DFT results

According to MACE-MPA-0 (machine-learned potential), Pb3GaPO7 [P63mc] has a minimum optical phonon frequency ω_min at the Γ point (imaginary modes negative) of -165.2 cm⁻¹. According to DFT (PBE), CaLi5 [P6/mmm] has a minimum optical phonon frequency ω_min at the Γ point (imaginary modes negative) of -53.12 cm⁻¹. According to PET-OMat-S (machine-learned potential), cubic SrZrO3 has a minimum optical phonon frequency ω_min at the Γ point (imaginary modes negative) of -70.08 cm⁻¹. According to Stillinger-Weber (force field), ZnHg3S4 [Cm] has a minimum optical phonon frequency ω_min at the Γ point (imaginary modes negative) of 54.56 cm⁻¹. According to DFT (PBE), GeHf2O6 [C222] (ε_biax = +0.5% in the (100) plane) has a minimum optical phonon frequency ω_min at the Γ point (imaginary modes negative) of 18.55 cm⁻¹, a relative permittivity εr (electronic contribution, averaged over directions) of 2.631 and a directionally averaged long-wavelength refractive index of 1.622. At the Stillinger-Weber (force field) level, HgZnSSe [R3m] shows a minimum optical phonon frequency ω_min at the Γ point (imaginary modes negative) of 68.90 cm⁻¹. At the MACE-MPA-0 (machine-learned potential) level, In2Si3O9 [P6_3/mcm] shows a minimum optical phonon frequency ω_min at the Γ point (imaginary modes negative) of 88.90 cm⁻¹. According to DFT (PBE), Na3ScCl6 [P21/c] has a minimum optical phonon frequency ω_min at the Γ point (imaginary modes negative) of 28.65 cm⁻¹ and a relative permittivity εr (electronic contribution, averaged over directions) of 2.865. According to PET-OMat-S (machine-learned potential), CrTi6C4Al [P-6m2] has a minimum optical phonon frequency ω_min at the Γ point (imaginary modes negative) of 63.35 cm⁻¹. According to DFT (PBE), Li2TaSbO6 [R-3] has a minimum optical phonon frequency ω_min at the Γ point (imaginary modes negative) of 92.72 cm⁻¹, a relative permittivity εr (electronic contribution, averaged over directions) of 4.635, a directionally averaged long-wavelength refractive index of 2.153 and a refractive index difference ne − no of 0.058. According to DFT (PBEsol), V2O5 [C2/m] (keeping the Ta2O5 lattice) (remark: doubtful: it relaxed to a cell whose proportions differ from the given one's by over 8%) has a minimum optical phonon frequency ω_min at the Γ point (imaginary modes negative) of -140.0 cm⁻¹. According to PET-MAD-S 1.6 (machine-learned potential), Sn2PbSi [P-4m2] has a minimum optical phonon frequency ω_min at the Γ point (imaginary modes negative) of 40.15 cm⁻¹. According to DFT (PBEsol), Al2PAs [P-4m2] (on the lattice of Ga2PAs) has a minimum optical phonon frequency ω_min at the Γ point (imaginary modes negative) of 82.11 cm⁻¹. At the SevenNet-0 (machine-learned potential) level, AgSbO2 [C2/m] shows a minimum optical phonon frequency ω_min at the Γ point (imaginary modes negative) of -27.02 cm⁻¹. According to PET-OMat-S+D3(BJ) (machine-learned potential), CaMgSi [Pnma] ([001] axis strained uniaxially by +0.8%) has a minimum optical phonon frequency ω_min at the Γ point (imaginary modes negative) of 121.5 cm⁻¹. At the MACE-MPA-0+D3(BJ) (machine-learned potential) level, Zn2GaAl3O8 [Cm] shows a minimum optical phonon frequency ω_min at the Γ point (imaginary modes negative) of 108.0 cm⁻¹. According to PET-OMAD-S+D3(BJ) (machine-learned potential), Li6SbBi [R-3m] has a minimum optical phonon frequency ω_min at the Γ point (imaginary modes negative) of 62.05 cm⁻¹. According to PET-MAD-S 1.6 (machine-learned potential), marcasite-type RuTe2 [Pnnm] (+3.6% uniaxial strain along [100]) has a minimum optical phonon frequency ω_min at the Γ point (imaginary modes negative) of 102.0 cm⁻¹. According to MACE-MPA-0 (machine-learned potential), cuprite (Cu2O) ([110] axis strained uniaxially by +3%) has a minimum optical phonon frequency ω_min at the Γ point (imaginary modes negative) of 52.05 cm⁻¹. According to DFT (PBE), VNCl [Cmmm] has a minimum optical phonon frequency ω_min at the Γ point (imaginary modes negative) of -416.6 cm⁻¹. At the MACE-MPA-0 (machine-learned potential) level, CdZnSSe [P3m1] shows a minimum optical phonon frequency ω_min at the Γ point (imaginary modes negative) of 44.76 cm⁻¹. According to DFT (PBEsol), SrPtSb [P-6m2] (keeping the BaPtSb lattice) has a minimum optical phonon frequency ω_min at the Γ point (imaginary modes negative) of 51.40 cm⁻¹. At the MACE-MPA-0 (machine-learned potential) level, PdCoNi [P-6m2] shows a minimum optical phonon frequency ω_min at the Γ point (imaginary modes negative) of 69.73 cm⁻¹. At the WC level, alpha-alane (AlH3) shows a minimum optical phonon frequency ω_min at the Γ point (imaginary modes negative) of 273.7 cm⁻¹. According to MACE-MPA-0 (machine-learned potential), WCrAlC [P6_3mc] has a minimum optical phonon frequency ω_min at the Γ point (imaginary modes negative) of 62.25 cm⁻¹. At the MACE-MPA-0 (machine-learned potential) level, LaLu2AlO6 [P3m1] shows a minimum optical phonon frequency ω_min at the Γ point (imaginary modes negative) of -104.8 cm⁻¹. According to DFT (PBEsol), Ta2WRu [P4/mmm] has a minimum optical phonon frequency ω_min at the Γ point (imaginary modes negative) of 100.6 cm⁻¹. At the DFT-LDA level, MgCdTe2 [P3m1] shows a minimum optical phonon frequency ω_min at the Γ point (imaginary modes negative) of 26.55 cm⁻¹. According to PBE+D3(BJ), ZrTiCl8 [P2] (keeping the HfZrCl8 lattice) has a minimum optical phonon frequency ω_min at the Γ point (imaginary modes negative) of 35.77 cm⁻¹, a relative permittivity εr (electronic contribution, averaged over directions) of 3.479 and a directionally averaged long-wavelength refractive index of 1.865. At the MACE-MPA-0 (machine-learned potential) level, BaCuZrO4 [I4mm] shows a minimum optical phonon frequency ω_min at the Γ point (imaginary modes negative) of -81.71 cm⁻¹. According to PBE+D4, ε-GaTe [P-6m2] has a minimum optical phonon frequency ω_min at the Γ point (imaginary modes negative) of -50.75 cm⁻¹. At the PET-OMAD-S (machine-learned potential) level, BiTaS2 [R-3m] shows a minimum optical phonon frequency ω_min at the Γ point (imaginary modes negative) of -95.43 cm⁻¹.